Computed values

ordered AlSb0.75As0.25 (R-3m, no. 166) by SOGGA => minimum optical phonon frequency ω_min at the Γ point (imaginary modes negative) 63.51 cm^-1
Al5P2AsSb2 (R3m, no. 160), -3% biaxial strain in the (0001) plane by r2SCAN meta-GGA => minimum optical phonon frequency ω_min at the Γ point (imaginary modes negative) 42.72 cm^-1
W3Mo2V (P4/mmm, no. 123), on the lattice of VNb2W3 by HSE06 hybrid DFT => minimum optical phonon frequency ω_min at the Γ point (imaginary modes negative) 83.00 cm^-1
AlIn3ScN5 (R3m, no. 160) by HSE06 hybrid DFT => minimum optical phonon frequency ω_min at the Γ point (imaginary modes negative) 57.77 cm^-1
In4PAsSb2 (Pmm2, no. 25), at 6 GPa by r2SCAN meta-GGA => minimum optical phonon frequency ω_min at the Γ point (imaginary modes negative) 21.34 cm^-1
VB2 (R-3m), -0.8% uniaxial strain along [0001] by r2SCAN meta-GGA => minimum optical phonon frequency ω_min at the Γ point (imaginary modes negative) 290.1 cm^-1
GaNi2Zn (P4/mmm, no. 123) by r2SCAN meta-GGA => minimum optical phonon frequency ω_min at the Γ point (imaginary modes negative) 158.1 cm^-1
PbMgSSe (P4/mmm, no. 123), on the lattice of MgCdSSe by PET-MAD-S 1.6 (machine-learned potential) => minimum optical phonon frequency ω_min at the Γ point (imaginary modes negative) 65.94 cm^-1
CuCo2Ti3 (P4/mmm, no. 123), -3% biaxial strain in the (001) plane by EAM (force field) => minimum optical phonon frequency ω_min at the Γ point (imaginary modes negative) 123.3 cm^-1
Zn2MgLa (Amm2, no. 38) by GGA-PBEsol => minimum optical phonon frequency ω_min at the Γ point (imaginary modes negative) 100.3 cm^-1
PdTe2 (Pnnm, no. 58) by HSE06 hybrid DFT (remark: doubtful: it relaxed to a cell whose proportions differ from the given one's by over 8%) => minimum optical phonon frequency ω_min at the Γ point (imaginary modes negative) 33.22 cm^-1
Al2Pd (Fm-3m, no. 225), +2.25% shear strain between [110] and [001] by HSE12 => minimum optical phonon frequency ω_min at the Γ point (imaginary modes negative) 233.0 cm^-1
D022 InPd3, -1% biaxial strain in the (110) plane by PET-OMAD-S (machine-learned potential) => minimum optical phonon frequency ω_min at the Γ point (imaginary modes negative) 136.1 cm^-1
PtTiSi (P6_3mc, no. 186) by GGA-PBEsol => minimum optical phonon frequency ω_min at the Γ point (imaginary modes negative) 96.08 cm^-1, e-ph resistivity at 300 K (I ∥ ab) 41.53 μΩ·cm, ρc (phonon-limited, 300 K) 80.21 μΩ·cm, λe-ph 0.277, electronic mean free path at T = 300 K 12.69 nm
AlMnCr (I4mm, no. 107) by HSE06 hybrid DFT => minimum optical phonon frequency ω_min at the Γ point (imaginary modes negative) 255.5 cm^-1
PdHf3 (P4/mmm, no. 123) by optPBE-vdW => minimum optical phonon frequency ω_min at the Γ point (imaginary modes negative) 89.37 cm^-1